{"compound": "wurtz-stannite Cu2HgS4Si", "method": "DFT-r2SCAN", "net magnetization [μB per atom]": 0.00}
{"compound": "monoclinic O3PrV", "space_group": "P2_1/c", "method": "r²SCAN+U", "G-modulus [GPa]": 78, "E [GPa]": 206}
{"compound": "tetragonal Pb2Pt", "space_group": "I4/mcm", "method": "DFT-PBEsol", "crystal density [g/cm3]": 14.54, "decomposition energy (negative if stable) [meV atom⁻¹]": 21, "total DOS at the Fermi energy [per eV per atom]": 0.49}
{"compound": "monoclinic LiMo4Nd2O16Rb", "space_group": "C2/c", "method": "DFT-r2SCAN", "remark": "4f moments left out", "net magnetization [μB per atom]": 0.00}
{"compound": "monoclinic CaS4Sn3", "space_group": "Cm", "method": "an optimally tuned hybrid (PBE-based)", "tuned fraction of short-range exact exchange [%]": 22.1, "second central moment of the Wannier function used in the tuning procedure [Å²]": 2.45}
{"compound": "orthorhombic IrU", "space_group": "Cmcm", "method": "DFT-r2SCAN", "current spin polarization (I_maj − I_min)/(I_maj + I_min) [%]": 0.00, "lowest Drude plasma frequency in any crystal direction [eV]": 2.35, "maximum plasma frequency over all directions [eV]": 3.71, "resistivity–mean free path product [10⁻¹⁶ Ω m²]": 13.6, "best-axis ρλ product [10⁻¹⁶ Ω m²]": 9.5, "highest ρλ among the transport axes [10⁻¹⁶ Ω m²]": 21.7}
{"compound": "cubic antiperovskite OSnSr3", "method": "DFT-HSE06", "theoretical band gap E_g [eV]": 0.16}
{"compound": "NiIr7", "space_group": "Fm-3m", "method": "DFT-r2SCAN", "crystal density [g/cm3]": 20.95, "decomposition energy (negative if stable) [meV atom⁻¹]": 19, "atomization energy per atom [eV atom⁻¹]": 6.80, "total DOS at the Fermi energy [per eV per atom]": 0.74}
{"compound": "cubic ordered In0.875Ga0.125P", "space_group": "F-43m", "method": "DFT-r2SCAN", "electronic contribution to the dielectric constant from r2SCAN": 9.66}
{"compound": "orthorhombic Mg3RhSn", "space_group": "Cmcm", "system": "neutral missing magnesium atom, Mg-rich", "method": "DFT-PBEsol", "defect formation energy [eV]": 0.86}
{"compound": "monoclinic Ag2GeHgSeTe3", "space_group": "Cm", "method": "HSE06+D3", "formation energy per atom [eV atom⁻¹]": -0.12}
{"compound": "AgMo6Se8", "space_group": "R-3", "system": "(01-12) surface", "method": "DFT-r2SCAN", "work function [eV]": 5.34}